Calculated properties

compound; system; theory; remark; common logarithm of an upper bound on the high-pressure-limit rate constant in s⁻¹ at 200 °C; common logarithm of an upper bound on the high-pressure-limit rate constant in s⁻¹ at 300 °C; common logarithm of an upper bound on the high-pressure-limit rate constant in s⁻¹ at 400 °C
gas-phase reaction Lu(OH)3 → Lu(OH)2 + OH; -; a collision-limit estimate on r2SCAN-D4//PBE0-D3(BJ); not checked against measurements; -36.3; -26.9; -20.4
gas-phase reaction Cd(OtBu)2 → Cd(OtBu) + OtBu; -; a collision-limit estimate on ωB97M(2)//PBE0-D3(BJ); not checked against measurements; -13.2; -7.4; -3.3
gas-phase reaction Sn(SH)4 → Sn(SH)3 + SH; -; a collision-limit estimate on ωB97M-V//PBE0-D3(BJ); not checked against measurements; -13.2; -7.8; -3.9
gas-phase reaction HfCp2Cl2 → HfCpCl2 + Cp; -; a collision-limit estimate on CCSD(T)//PBE0-D3(BJ); not checked against measurements; -21.9; -14.5; -9.3
gas-phase reaction ZnH(NEt2) → ZnH + NEt2; -; a collision-limit estimate on CCSD(T)//PBE0-D3(BJ); not checked against measurements; -17.6; -11.4; -7.0
gas-phase reaction SiMeF3 → SiF3 + Me; -; a collision-limit estimate on CCSD(T)//PBE0-D3(BJ); not checked against measurements; -28.5; -20.3; -14.6
gas-phase reaction AlBr3(NMe3) → AlBr3 + NMe3; -; a collision-limit estimate on PBE0-D3(BJ); not checked against measurements; -0.3; 3.1; 5.4
the gas-phase reaction TaCl4I → TaCl3I + Cl; -; a collision-limit estimate on ωB97M-V//PBE0-D3(BJ); not checked against measurements; -19.4; -13.0; -8.5
gas-phase reaction CoCl2(NHMe2) → CoCl2 + HNMe2; -; a collision-limit estimate on r2SCAN-D4//PBE0-D3(BJ); not checked against measurements; 3.6; 6.0; 7.7
gas-phase reaction [InH2(SH)]2 → 2 InH2(SH); -; a collision-limit estimate on ωB97M(2)//PBE0-D3(BJ); not checked against measurements; 3.3; 6.0; 7.9
the gas-phase reaction AuMe(thf) → AuMe + THF; thf: tetrahydrofuran; a collision-limit estimate on ωB97M-V//PBE0-D3(BJ); not checked against measurements; 8.0; 9.6; 10.8
gas-phase reaction Rh(allyl)(C2H4)2 → Rh(allyl)(C2H4) + C2H4; -; a collision-limit estimate on CCSD(T)//PBE0-D3(BJ); not checked against measurements; 4.5; 7.0; 8.6
gas-phase reaction [BeBr2]2 → 2 BeBr2; -; a collision-limit estimate on PBE0-D3(BJ); not checked against measurements; 5.0; 7.1; 8.6
the gas-phase reaction SiI4 → SiI3 + I; -; a collision-limit estimate on r2SCAN-D4//PBE0-D3(BJ); not checked against measurements; -10.0; -5.1; -1.7
gas-phase reaction Cu(hfac) → Cu + hfac; hfac: hexafluoroacetylacetonato; a collision-limit estimate on ωB97M(2)//PBE0-D3(BJ); not checked against measurements; -24.4; -17.0; -11.9
the gas-phase reaction YCp3(NH3) → YCp3 + NH3; -; a collision-limit estimate on r2SCAN-D4//PBE0-D3(BJ); not checked against measurements; 8.5; 9.9; 10.9
gas-phase reaction TiCl(NH2)3 → TiCl(NH2)2 + NH2; -; a collision-limit estimate on PBE0-D3(BJ); not checked against measurements; -18.5; -12.1; -7.5
gas-phase reaction ZnCl(hmds) → ZnCl + hmds; hmds: bis(trimethylsilyl)amido; a collision-limit estimate on PBE0-D3(BJ); not checked against measurements; -21.0; -13.9; -9.0
the gas-phase reaction BH2(OMe) → BH(OMe) + H; -; a collision-limit estimate on ωB97M-V//PBE0-D3(BJ); not checked against measurements; -31.7; -23.2; -17.2
gas-phase reaction PH2(vinyl) → PH2 + vinyl; -; a collision-limit estimate on ωB97M(2)//PBE0-D3(BJ); not checked against measurements; -19.4; -12.8; -8.1
the gas-phase reaction ReCp(CO)2(OH2) → ReCp(CO)(OH2) + CO; -; a collision-limit estimate on r2SCAN-D4//PBE0-D3(BJ); not checked against measurements; -13.6; -8.0; -4.0
gas-phase reaction GeMe(NMe2)3 → GeMe(NMe2)2 + NMe2; -; a collision-limit estimate on CCSD(T)//PBE0-D3(BJ); not checked against measurements; -14.7; -8.5; -4.2
gas-phase reaction PH2(NCO) → PH2 + NCO; -; a collision-limit estimate on CCSD(T)//PBE0-D3(BJ); not checked against measurements; -20.0; -13.4; -8.7
the gas-phase reaction W(NtBu)2(OEt)2 → W(NtBu)2(OEt) + OEt; -; a collision-limit estimate on PBE0-D3(BJ); not checked against measurements; -23.5; -15.6; -10.0
gas-phase reaction Ti(OtBu)4 → Ti(OtBu)3 + OtBu; -; a collision-limit estimate on ωB97M(2)//PBE0-D3(BJ); not checked against measurements; -23.7; -15.6; -9.9
gas-phase reaction SF4 → SF3 + F; -; a collision-limit estimate on ωB97M-V//PBE0-D3(BJ); not checked against measurements; -25.4; -17.7; -12.4
gas-phase reaction Cu(nacnac)(SMe2) → Cu(nacnac) + Me2S; nacnac: N,N'-dimethyl-2,4-pentanediiminato; a collision-limit estimate on ωB97M(2)//PBE0-D3(BJ); not checked against measurements; 6.5; 8.5; 9.9
gas-phase reaction CHCl3 → CCl3 + H; -; a collision-limit estimate on PBE0-D3(BJ); not checked against measurements; -23.8; -16.7; -11.6
gas-phase reaction La(NEtMe)3 → La(NEtMe)2 + NEtMe; -; a collision-limit estimate on ωB97M(2)//PBE0-D3(BJ); not checked against measurements; -15.9; -9.6; -5.1
gas-phase reaction [La(OMe)3]2 → 2 La(OMe)3; -; a collision-limit estimate on r2SCAN-D4//PBE0-D3(BJ); not checked against measurements; -2.2; 1.6; 4.2
gas-phase reaction SiCl3(NHEt) → SiCl3 + NHEt; -; a collision-limit estimate on r2SCAN-D4//PBE0-D3(BJ); not checked against measurements; -24.9; -17.1; -11.7
gas-phase reaction [ZnH(NH2)]2 → 2 ZnH(NH2); -; a collision-limit estimate on PBE0-D3(BJ); not checked against measurements; 3.7; 6.2; 8.0